Calculated properties

triclinic InTlH₂S₂ in P-1
functional: rVV10
average distance between Tl and its 4 nearest neighbours: 2.784 Å

triclinic In₃TlH₄S₄ in P1
functional: rVV10
average distance between Tl and its 4 nearest neighbours: 2.719 Å